Calculated properties

Task: estimate the LDA on r2SCAN+rVV10 geometries result for the 5-cation-layer unsupported (011) slab of polar Pmn2_1 HfO2 (indexed on a 3.4 × 5.1 × 3.8 Å cell, with 2 H2O taken up on each face per 43 Å² cell, faces named by its polarization as cut) (remark: not checked against measurements).
Answer: energy of the crystal that it was cut from relative to the bulk monoclinic (P21/c) phase 101.0 meV per cation